Computed values

Formula  Space group  System  Functional  Remark  Work function Φ [eV]  experiment
Hf6PtSe2  No. 189  (10-10) facet, 12.8 Å slab  DFT (r2SCAN)  -  3.79  -
AlB2-type TaB2  P6/mmm  (11-20) surface, 9.3 Å film  DFT (r2SCAN)  -  4.75  TaB2 (P6/mmm): work function 4.09 eV (298 K)
MgNi5  -  slab cut parallel to the (010) plane, ≈11-Å-thick layer  DFT (LDA)  -  5.20  -
CaMgIn  No. 129  (001) facet, 16.4 Å slab  hybrid DFT (HSE06)  doubtful  2.95  -
RuPdGa2  No. 225  (110) facet, 6.4 Å slab  DFT (r2SCAN)  -  4.80  -
FeNb2S6  -  point defect P_S (site 1 of 3) in a sheet, 1 in every 18 substituted  DFT (r2SCAN)  doubtful: the cell's symmetry or starting geometry may have kept it from a lower structure  5.75  -
CaMg5La4  P4/mmm  (101) surface, 15.4 Å film  SOGGA  -  2.95  -
PtB  No. 139  (100) facet, 3.8 Å slab  hybrid DFT (HSE06)  -  5.03  -
Sn2SiGe2  C2/m  (010) surface, 7.6 Å film  WC  -  4.33  -
W4Rh5Zn  P4/mmm  (110) surface, 3.9 Å film  DFT (PBEsol)  -  4.68  -
FeCoPt2  I4/mmm  (100) surface, 5.7 Å film  BEEF-vdW  -  5.16  -
epsilon-Ti2N  P42/mnm  (101) surface, 5.1 Å film  DFT (r2SCAN)  -  2.96  -
Ir5Co4  No. 139  (110) facet, 11.0 Å slab  hybrid DFT (HSE06)  not the ground state  4.62  -
Sr2AgBi  No. 225  (110) facet, 8.4 Å slab  DFT (PBEsol)  -  3.01  -
YIrGe  No. 62  (010) facet, 6.4 Å slab  rev-vdW-DF2  -  4.12  -
Ni2CuSn4  No. 166  (10-11) facet, 3.6 Å slab  DFT (LDA)  -  4.35  -
Co3Ni2Si5  No. 123  (110) facet, 7.9 Å slab  mBEEF  -  4.94  -
V8Ir  No. 139  (110) facet, 18.8 Å slab  hybrid DFT (HSE06)  -  4.95  -
Ca2Pt2Ge  No. 43  (100) facet, 7.3 Å slab  DFT (PBEsol)  -  3.58  -
Rh3Pt  No. 194  (0001) facet, 4.4 Å slab  r²SCAN+SOC  -  5.30  -
ScSe  P63/mmc  (11-20) surface, 3.7 Å film  DFT (r2SCAN)  -  3.69  -
Ca2CuO3  No. 71  (100) facet, 8.1 Å slab  DFT (PBEsol)  -  3.34  -
Zr2Co2Al  No. 71  (100) facet, 4.0 Å slab  DFT (LDA)  -  4.35  -
Hf3Pt2PdZnIn2  -  slab cut parallel to the (010) plane, approximately 13 Å in thickness, {10-10}-oriented in the parent hexagonal frame, aluminum in place of the outermost indium  hybrid DFT (HSE06)  -  4.20  -